Simulation summary

Crystal & System & Functional & Remark & Removal energy (at the easiest site found, with any ligands taken from the surface) [eV] \\
\hline
partially I-substituted Si(110):H (one H per top Si atom, 7.2 H nm⁻² exchanged for I) & removal of one surface atom as SiI(g), 1.25 nm² cell & rev-vdW-DF2//r²SCAN+rVV10 & not checked against measurements; a rebuilt layer, which a real surface needn't reach; an upper bound & 4.87 \\